Computed values

We ran r2SCAN meta-GGA on a vanadium substitutional on manganese in ZrMnGe<sub>2</sub> [P4/nmm, No. 129] (site fraction 1/8) (remark: doubtful: the reference from which the result counts may be unsound) and found that its relative change in volume per atom is 2.906 %.
We ran r2SCAN meta-GGA on ordered Sn<sub>0.5</sub>Si<sub>2</sub>Ge<sub>1.5</sub>C [Imm2, No. 44] and found that its formation energy from the elements is 0.28 eV per atom.
We ran r2SCAN+rVV10 on Mn<sub>2</sub>Co<sub>4</sub>SnPb [P4/mmm, No. 123] and found that its total magnetic moment per atom is 1.33 Bohr magnetons per atom.
When the (001) surface plane of Ti<sub>5</sub>Se<sub>4</sub> [I4/m, No. 87] (t<sub>film</sub> = 5.1 Å) is calculated with r2SCAN meta-GGA, the density of states N(E) averaged over approximately E<sub>F</sub> ± 0.2 eV is 0.843 states/eV per atom.
When Cd3ZnS2Se2 [Amm2] is calculated with TASK, the calculated E<sub>g</sub> is 1.08 eV.
We ran DFT-LDA on Po<sub>2</sub>Bi<sub>2</sub>S [R-3m, No. 166] and found that its isotropic shear modulus μ (Hill approximation) is 23.78 GPa, its VRH Young's modulus is 60.87 GPa, its single-crystal elastic constant C11 is 87.91 GPa, its single-crystal elastic constant C12 is 26.80 GPa, its single-crystal elastic constant C13 is 33.34 GPa and its single-crystal elastic constant C33 is 57.49 GPa.
We ran r2SCAN meta-GGA on Y<sub>3</sub>RuGa<sub>3</sub>Ge<sub>2</sub> [P-62m, No. 189] and found that its density of states N(E) averaged over approximately E<sub>F</sub> ± 0.2 eV is 0.286 states/eV per atom.
We ran r2SCAN meta-GGA on the (110) surface of MoRuAl [I4mm] (10.4 Å film) and found that its electron work function is 4.65 eV.